First-principles data

P4/mmm BaNb7O9(001) on R-3m AgInO2(01-12) by r²SCAN+rVV10 (remark: this method failed a lab check: work of separation) -> ideal work of separation 1.05 J/m^2